First-principles data

ZrTaN (P4/nmm) / PBEsol with the coupling to phonons / linear specific heat coefficient: 4.75 mJ/(mol K²)
Ni3Sb (nickel antimonide) (Pmmn) / PBEsol with the coupling to phonons / linear specific heat coefficient: 8.32 mJ/(mol K²)